- triclinic C$_6$H$_4$ClN$_3$ (P$\bar{1}$), 1 GPa: B3PW91 computed smallest direct gap 4.114 eV
- tetragonal Rb$_2$ZnGeSe$_4$ (P4/nbm): DFT (r2SCAN) mean electron mass 0.54 electron masses
- Na2Nb2Se3O (P3m1): hybrid DFT (HSE06) energy of formation -1.30 eV per atom
- monoclinic Mn$_5$B$_2$ (C2/c), +1% [010] uniaxial strain: PBEsol+DMFT largest lasting moment of a d shell in the paramagnet 0.853 μB, largest instantaneous moment of a d shell 2.171 μB, mass enhancement of the quasiparticles 1.819